DFT results

Calculations on ScSeBr (space group #59) with r2SCAN+D4 yield a static relative permittivity of 13.4.
With anisotropic Eliashberg theory in PBEsol, we obtain for SnGaSr2 (space group #38) an anisotropic Eliashberg Tc of 0.0 K.
With PBEsol with the coupling to phonons, we obtain for MoCu2Ga4 (space group I4/mmm) a Sommerfeld constant γ of 6.38 mJ/(mol K²).
With DFT (r2SCAN), we obtain for LiIr (space group P-6m2) a calculated density of 12.48 g/cm³, a cohesive energy of 4.61 eV atom⁻¹ and a total DOS at the Fermi energy of 0.54 per eV per atom.
Calculations on BaS2 (space group C2/c) with HSE06, of the electrons alone, at long wavelengths yield a double refraction of 0.282 and an index of refraction (n) of 2.087.
With rev-vdW-DF2, we obtain for 2H-MoSe2 (space group P63/mmc) a calculated density of 6.85 g/cm³. In experiments on MoSe2 (P63/mmc), the density is 6.9806 g/cm³ (hexagonal, single crystal).
With PBEsol, for the best-conducting or the mean polarisation, we obtain for HgNa (space group #65) (wavelength: 800, thickness: 10) a ħω_p of the lowest plasmon (most conductive polarisation or polarisation average) of 1.84 eV.
With DFT (r2SCAN), we obtain for Hg3AgCsO4 (space group #113) a magnetization M of 0.00 μB per atom.
Calculations on AuPdTe4 (space group #10) with r2SCAN+rVV10 yield a hyperbolic bandwidth of 0.00 eV, a chroma of 3, a L* of 87, a red–green coordinate a* of 0.00, a b* of 3 and a lowest plasma energy ħω_p over all polarisations of 4.43 eV.
Calculations on Co3GdB2 (space group #191) with DFT-PBEsol yield an average linear CTE at 300 K from full quasi-harmonic PBEsol calculations of 8.5 ppm/°C and a PBEsol share of the thermal expansion from γ > 0 modes offset by γ < 0 modes at 300 K of 0.0 %.
Calculations on Zn2Sr (space group #191) with r2SCAN, for the best-conducting or the mean polarisation yield a ħω_p of the lowest plasmon (most conductive polarisation or polarisation average) of 10.35 eV.
With DFT (r2SCAN), we obtain for RbCaF3 (space group Pm-3m) a formation energy of -3.72 eV atom⁻¹.
With G0W0@r2SCAN, we obtain for Sr2LuNbO6 (space group P21/c) a smallest direct quasiparticle gap from G0W0 on top of r2SCAN of 5.40 eV and an offset of the smallest direct gap above the band gap in G0W0 starting from r2SCAN of 0.09 eV.
With rev-vdW-DF2, we obtain for Zr2CBr2 (space group P-3m1) a formation energy of -1.34 eV atom⁻¹.
With GW (G0W0@r2SCAN), we obtain for rubidium silanide (space group #160) a calculated band gap of 5.02 eV.
Calculations on RuTc3Sc2 (space group #166) with PBEsol with the coupling to phonons yield a Sommerfeld constant γ of 23.83 mJ/(mol K²).